Simulation summary

indium(II) sulfide (InS) in I4/mmm, no. 139; HSE06 with spin–orbit coupling; intrinsic carrier concentration at 300 K 8.7e+13 per cm³; intrinsic carrier concentration at 600 K 1.2e+17 per cm³; intrinsic carrier concentration at 900 K 1.8e+18 per cm³
LiGaSi in F-43m, no. 216; HSE06 with spin–orbit coupling; intrinsic carrier concentration at 300 K 4.7e+14 per cm³; intrinsic carrier concentration at 600 K 2.9e+17 per cm³; intrinsic carrier concentration at 900 K 3.3e+18 per cm³
MgHfNi2Bi2 in I-42d, no. 122; HSE06 with spin–orbit coupling; intrinsic carrier concentration at 300 K 1.3e+17 per cm³; intrinsic carrier concentration at 600 K 4.6e+18 per cm³; intrinsic carrier concentration at 900 K 2.1e+19 per cm³
CoAs2 in P21/c; r2SCAN with spin–orbit coupling (remark: The undoped crystal's own electrons and holes change the coefficient by 10 μV/K or more up to 10¹⁸ per cm³ at 300 K, up to 10²⁰ at 600 K and up to 10²⁰ at 900 K, and the second set's often at heavier doping and lower temperature too. Those values, of which some even have their sign reversed, hang on the gap, and on giving electrons and holes the same relaxation time. r2SCAN usually makes a gap too narrow. HSE06 gives these bands a gap of 0.28 eV); intrinsic carrier concentration at 300 K 4.2e+17 per cm³; intrinsic carrier concentration at 600 K 1.7e+19 per cm³; intrinsic carrier concentration at 900 K 7.6e+19 per cm³